DFT results

Within scalar-relativistic CCSD(T), a neutral F atom interacting with a neutral Kr atom in vacuum (ΔE = E_pair − ΣE_atom, lowest electronic state identified) (remark: not checked against measurements) is found to have an interaction potential at an internuclear distance of 1.6 Å of 3.453 eV, an interaction potential at an internuclear distance of 1.8 Å of 1.377 eV, an interaction potential at an internuclear distance of 2 Å of 0.538 eV, an interaction potential at an internuclear distance of 2.2 Å of 0.213 eV and an interaction potential at an internuclear distance of 2.4 Å of 0.081 eV.

an isolated pair of neutral He and Ga atoms (lowest electronic state found, relative to the separate atoms) was studied in scalar-relativistic PBE0 (remark: not checked against measurements), where its interaction potential at an internuclear distance of 0.07 Å equals 7600.2 eV, its interaction potential at an internuclear distance of 0.1 Å equals 4460.8 eV, its interaction potential at an internuclear distance of 0.125 Å equals 3119.8 eV, its interaction potential at an internuclear distance of 0.15 Å equals 2281.1 eV, its interaction potential at an internuclear distance of 0.2 Å equals 1313.1 eV and its interaction potential at an internuclear distance of 0.25 Å equals 806.8 eV.

Within scalar-relativistic MP2, an isolated pair of neutral B and Zn atoms (lowest electronic state found, relative to the separate atoms) (remark: not checked against measurements) is found to have an interaction potential at an internuclear distance of 0.1 Å of 10547.3 eV, an interaction potential at an internuclear distance of 0.125 Å of 7330.0 eV, an interaction potential at an internuclear distance of 0.15 Å of 5315.0 eV, an interaction potential at an internuclear distance of 0.2 Å of 3019.2 eV, an interaction potential at an internuclear distance of 0.25 Å of 1857.3 eV and an interaction potential at an internuclear distance of 0.3 Å of 1223.6 eV.

a neutral Be atom interacting with a neutral Fe atom in vacuum (ΔE = E_pair − ΣE_atom, lowest electronic state identified) was studied in scalar-relativistic Hartree-Fock (remark: not checked against measurements), where its interaction potential at an internuclear distance of 0.8 Å equals 50.08 eV, its interaction potential at an internuclear distance of 0.9 Å equals 31.70 eV, its interaction potential at an internuclear distance of 1 Å equals 21.28 eV, its interaction potential at an internuclear distance of 1.1 Å equals 15.04 eV, its interaction potential at an internuclear distance of 1.2 Å equals 11.00 eV and its interaction potential at an internuclear distance of 1.3 Å equals 8.027 eV.

Within scalar-relativistic LDA, a neutral H atom interacting with a neutral In atom in vacuum (ΔE = E_pair − ΣE_atom, lowest electronic state identified) (remark: not checked against measurements) is found to have an interaction potential at an internuclear distance of 0.05 Å of 9181.1 eV, an interaction potential at an internuclear distance of 0.07 Å of 5733.0 eV, an interaction potential at an internuclear distance of 0.1 Å of 3332.6 eV, an interaction potential at an internuclear distance of 0.125 Å of 2302.6 eV, an interaction potential at an internuclear distance of 0.15 Å of 1675.0 eV and an interaction potential at an internuclear distance of 0.2 Å of 993.0 eV.

Within scalar-relativistic ωB97M-V, an isolated pair of neutral K and Sc atoms (lowest electronic state found, relative to the separate atoms) (remark: not checked against measurements) is found to have an interaction potential at an internuclear distance of 1.1 Å of 63.11 eV, an interaction potential at an internuclear distance of 1.2 Å of 44.21 eV, an interaction potential at an internuclear distance of 1.3 Å of 31.25 eV, an interaction potential at an internuclear distance of 1.4 Å of 22.17 eV, an interaction potential at an internuclear distance of 1.5 Å of 15.73 eV and an interaction potential at an internuclear distance of 1.6 Å of 11.17 eV.

a neutral Rb atom interacting with a neutral Cs atom in vacuum (ΔE = E_pair − ΣE_atom, lowest electronic state identified) was studied in scalar-relativistic r²SCAN (remark: not checked against measurements), where its interaction potential at an internuclear distance of 0.8 Å equals 617.3 eV, its interaction potential at an internuclear distance of 0.9 Å equals 398.6 eV, its interaction potential at an internuclear distance of 1 Å equals 270.5 eV, its interaction potential at an internuclear distance of 1.1 Å equals 189.7 eV, its interaction potential at an internuclear distance of 1.2 Å equals 135.3 eV and its interaction potential at an internuclear distance of 1.3 Å equals 97.42 eV.

Within scalar-relativistic r²SCAN, a neutral Sr atom interacting with a neutral Cs atom in vacuum (ΔE = E_pair − ΣE_atom, lowest electronic state identified) (remark: not checked against measurements) is found to have an interaction potential at an internuclear distance of 1.4 Å of 70.94 eV, an interaction potential at an internuclear distance of 1.5 Å of 51.68 eV, an interaction potential at an internuclear distance of 1.6 Å of 37.70 eV, an interaction potential at an internuclear distance of 1.8 Å of 20.47 eV, an interaction potential at an internuclear distance of 2 Å of 11.46 eV and an interaction potential at an internuclear distance of 2.2 Å of 6.538 eV.

a neutral Fe atom interacting with a neutral Bi atom in vacuum (ΔE = E_pair − ΣE_atom, lowest electronic state identified) was studied in scalar-relativistic ωB97M-V (remark: not checked against measurements; lacks spin-orbit coupling, which matters here), where its interaction potential at an internuclear distance of 1 Å equals 197.4 eV, its interaction potential at an internuclear distance of 1.1 Å equals 128.7 eV, its interaction potential at an internuclear distance of 1.2 Å equals 83.85 eV, its interaction potential at an internuclear distance of 1.3 Å equals 55.14 eV, its interaction potential at an internuclear distance of 1.4 Å equals 36.28 eV and its interaction potential at an internuclear distance of 1.5 Å equals 23.71 eV.

Within scalar-relativistic LDA, a neutral N atom interacting with a neutral Fe atom in vacuum (ΔE = E_pair − ΣE_atom, lowest electronic state identified) (remark: not checked against measurements) is found to have an interaction potential at an internuclear distance of 0.9 Å of 25.05 eV, an interaction potential at an internuclear distance of 1 Å of 11.19 eV, an interaction potential at an internuclear distance of 1.1 Å of 3.137 eV, an interaction potential at an internuclear distance of 1.2 Å of -1.451 eV, an interaction potential at an internuclear distance of 1.3 Å of -3.821 eV and an interaction potential at an internuclear distance of 1.4 Å of -4.773 eV.

a neutral Mo atom interacting with a neutral Ir atom in vacuum (ΔE = E_pair − ΣE_atom, lowest electronic state identified) was studied in scalar-relativistic r²SCAN (remark: not checked against measurements; lacks spin-orbit coupling, which matters here), where its interaction potential at an internuclear distance of 1.8 Å equals -1.305 eV and its interaction potential at an internuclear distance of 2 Å equals -3.312 eV.

Within scalar-relativistic Hartree-Fock, an isolated pair of neutral Be and Hf atoms (lowest electronic state found, relative to the separate atoms) (remark: not checked against measurements; lacks spin-orbit coupling, which matters here) is found to have an interaction potential at an internuclear distance of 2.2 Å of 0.136 eV.

a neutral V atom interacting with a neutral Os atom in vacuum (ΔE = E_pair − ΣE_atom, lowest electronic state identified) was studied in scalar-relativistic r²SCAN (remark: not checked against measurements; r2SCAN's free V atom has a configuration that isn't the lowest in CCSD(T); lacks spin-orbit coupling, which matters here), where its interaction potential at an internuclear distance of 1 Å equals 125.8 eV, its interaction potential at an internuclear distance of 1.1 Å equals 72.35 eV, its interaction potential at an internuclear distance of 1.2 Å equals 40.23 eV, its interaction potential at an internuclear distance of 1.3 Å equals 20.79 eV, its interaction potential at an internuclear distance of 1.4 Å equals 9.233 eV and its interaction potential at an internuclear distance of 1.5 Å equals 2.570 eV.

Within scalar-relativistic MP2, a neutral Na atom interacting with a neutral La atom in vacuum (ΔE = E_pair − ΣE_atom, lowest electronic state identified) (remark: not checked against measurements) is found to have an interaction potential at an internuclear distance of 1.8 Å of 7.468 eV and an interaction potential at an internuclear distance of 2 Å of 3.933 eV.

Within scalar-relativistic PBE0, an isolated pair of neutral Li and Cr atoms (lowest electronic state found, relative to the separate atoms) (remark: not checked against measurements) is found to have an interaction potential at an internuclear distance of 1.3 Å of 5.998 eV, an interaction potential at an internuclear distance of 1.4 Å of 4.247 eV, an interaction potential at an internuclear distance of 1.5 Å of 2.996 eV, an interaction potential at an internuclear distance of 1.6 Å of 2.060 eV, an interaction potential at an internuclear distance of 1.8 Å of 0.777 eV and an interaction potential at an internuclear distance of 2 Å of 0.003 eV.

Within scalar-relativistic r²SCAN, an isolated pair of neutral H and Ag atoms (lowest electronic state found, relative to the separate atoms) (remark: not checked against measurements) is found to have an interaction potential at an internuclear distance of 0.25 Å of 616.0 eV, an interaction potential at an internuclear distance of 0.3 Å of 420.4 eV, an interaction potential at an internuclear distance of 0.35 Å of 292.7 eV, an interaction potential at an internuclear distance of 0.4 Å of 206.1 eV, an interaction potential at an internuclear distance of 0.45 Å of 146.7 eV and an interaction potential at an internuclear distance of 0.5 Å of 105.6 eV.

a neutral Rb atom interacting with a neutral Re atom in vacuum (ΔE = E_pair − ΣE_atom, lowest electronic state identified) was studied in scalar-relativistic PBE0 (remark: not checked against measurements), where its interaction potential at an internuclear distance of 0.8 Å equals 583.4 eV, its interaction potential at an internuclear distance of 0.9 Å equals 362.4 eV and its interaction potential at an internuclear distance of 1 Å equals 228.9 eV.

a neutral N atom interacting with a neutral K atom in vacuum (ΔE = E_pair − ΣE_atom, lowest electronic state identified) was studied in scalar-relativistic MP2 (remark: not checked against measurements), where its interaction potential at an internuclear distance of 0.35 Å equals 894.3 eV, its interaction potential at an internuclear distance of 0.4 Å equals 647.2 eV, its interaction potential at an internuclear distance of 0.45 Å equals 485.3 eV, its interaction potential at an internuclear distance of 0.5 Å equals 372.8 eV, its interaction potential at an internuclear distance of 0.6 Å equals 221.2 eV and its interaction potential at an internuclear distance of 0.7 Å equals 126.9 eV.

a neutral Rb atom interacting with a neutral In atom in vacuum (ΔE = E_pair − ΣE_atom, lowest electronic state identified) was studied in scalar-relativistic LDA (remark: not checked against measurements), where its interaction potential at an internuclear distance of 1.3 Å equals 64.48 eV, its interaction potential at an internuclear distance of 1.4 Å equals 44.54 eV, its interaction potential at an internuclear distance of 1.5 Å equals 30.97 eV, its interaction potential at an internuclear distance of 1.6 Å equals 21.64 eV, its interaction potential at an internuclear distance of 1.8 Å equals 10.69 eV and its interaction potential at an internuclear distance of 2 Å equals 5.272 eV.

Within scalar-relativistic CCSD(T), an isolated pair of neutral He and Cu atoms (lowest electronic state found, relative to the separate atoms) (remark: not checked against measurements) is found to have an interaction potential at an internuclear distance of 0.25 Å of 773.8 eV, an interaction potential at an internuclear distance of 0.3 Å of 497.5 eV, an interaction potential at an internuclear distance of 0.35 Å of 333.0 eV, an interaction potential at an internuclear distance of 0.4 Å of 231.4 eV, an interaction potential at an internuclear distance of 0.45 Å of 166.2 eV and an interaction potential at an internuclear distance of 0.5 Å of 122.6 eV.

an isolated pair of neutral Li and Ag atoms (lowest electronic state found, relative to the separate atoms) was studied in scalar-relativistic CCSD(T) (remark: not checked against measurements), where its interaction potential at an internuclear distance of 0.1 Å equals 9486.2 eV, its interaction potential at an internuclear distance of 0.125 Å equals 6532.9 eV, its interaction potential at an internuclear distance of 0.15 Å equals 4738.5 eV, its interaction potential at an internuclear distance of 0.2 Å equals 2798.9 eV, its interaction potential at an internuclear distance of 0.25 Å equals 1813.3 eV and its interaction potential at an internuclear distance of 0.3 Å equals 1215.7 eV.

a neutral Ne atom interacting with a neutral Mg atom in vacuum (ΔE = E_pair − ΣE_atom, lowest electronic state identified) was studied in scalar-relativistic CCSD(T) (remark: not checked against measurements), where its interaction potential at an internuclear distance of 0.8 Å equals 90.65 eV, its interaction potential at an internuclear distance of 0.9 Å equals 54.60 eV, its interaction potential at an internuclear distance of 1 Å equals 32.78 eV, its interaction potential at an internuclear distance of 1.1 Å equals 19.87 eV, its interaction potential at an internuclear distance of 1.2 Å equals 12.23 eV and its interaction potential at an internuclear distance of 1.3 Å equals 7.694 eV.

an isolated pair of neutral K and Ir atoms (lowest electronic state found, relative to the separate atoms) was studied in scalar-relativistic MP2 (remark: not checked against measurements; lacks spin-orbit coupling, which matters here), where its interaction potential at an internuclear distance of 2 Å equals -0.087 eV and its interaction potential at an internuclear distance of 2.2 Å equals -1.002 eV.

Within scalar-relativistic LDA, a neutral S atom interacting with a neutral Cu atom in vacuum (ΔE = E_pair − ΣE_atom, lowest electronic state identified) (remark: not checked against measurements) is found to have an interaction potential at an internuclear distance of 1.8 Å of -3.521 eV.